First-principles data

At the DFT (r2SCAN) level, LiTl2ScF6 (Fm-3m) shows an enthalpy of formation of -3.12 eV/atom.